- Heusler TiCo2Sn (space group Fm-3m), neutral Sn-on-Ti antisite, 32-atom cell: PBEsol (remark: doubtful) density of states N(E) averaged over approximately EF ± 0.4 eV 0.588 states/eV per atom, spin polarisation in the vicinity of the Fermi level -3.84 %
- ordered W0.5Mo0.5GeSi (space group Cm), neutral germanium-on-silicon antisite (next to 5 Ge, 2 Mo and 3 W), 36-atom host supercell: r2SCAN density of states N(E) averaged over approximately EF ± 0.4 eV 0.157 states/eV per atom
- Si6C5Ge (space group Pmm2), In substituting for Si (site 1 of 4), 1 in 24: PBEsol density of states N(E) averaged over approximately EF ± 0.4 eV 0.064 states/eV per atom
- In6GaSb (space group P-6m2), neutral H interstitial, 24-atom cell: PBE density of states N(E) averaged over approximately EF ± 0.4 eV 0.468 states/eV per atom
- AuCu3Sn4 (space group C2), neutral vacant copper site (site 2 of 3), 32-atom host supercell: LDA density of states N(E) averaged over approximately EF ± 0.4 eV 0.338 states/eV per atom
- CsCl-type ruthenium monoaluminide: LDA density of states N(E) averaged over approximately EF ± 0.4 eV 0.732 states/eV per atom
- Au4In4SnSb3 (space group Amm2): r2SCAN density of states N(E) averaged over approximately EF ± 0.4 eV 0.362 states/eV per atom
- BaAlSi (space group P-6m2): revPBE+D3(BJ) density of states N(E) averaged over approximately EF ± 0.4 eV 0.523 states/eV per atom
- Si7C3Ge4 (space group R3m), phosphorus substitutional on germanium (next to 4 Si), 25% P substitution: r2SCAN density of states N(E) averaged over approximately EF ± 0.4 eV 0.170 states/eV per atom
- PtNiGeSi (space group Pm): PBE density of states N(E) averaged over approximately EF ± 0.4 eV 0.300 states/eV per atom
- CaCu5-type LaCu5 (space group P6/mmm), Sr substituting for La, 1 in 6: PBE density of states N(E) averaged over approximately EF ± 0.4 eV 0.576 states/eV per atom
- Ge11C (space group P3m1), neutral Ge vacancy (site 6 of 11), 36-atom cell: PBE density of states N(E) averaged over approximately EF ± 0.4 eV 0.240 states/eV per atom
- Hf3Rh3Si2Ge (space group P3): PBEsol density of states N(E) averaged over approximately EF ± 0.4 eV 0.570 states/eV per atom
- BaTi2As2O (space group P4/mmm), neutral vacant oxygen site, 24-atom host supercell: PBEsol density of states N(E) averaged over approximately EF ± 0.4 eV 0.662 states/eV per atom
- orthorhombic platinum monosilicide, (001) biaxial strain, ε∥ = -2%: LDA (VWN) density of states N(E) averaged over approximately EF ± 0.4 eV 0.252 states/eV per atom
- spinel ferrous chromite, neutral vacant chromium site, 28-atom host supercell: r2SCAN+rVV10 density of states N(E) averaged over approximately EF ± 0.4 eV 0.172 states/eV per atom, spin polarisation in the vicinity of the Fermi level 100 %, cell spin magnetic moment 2 μ_B, highest spin moment of any atom 3.532 μ_B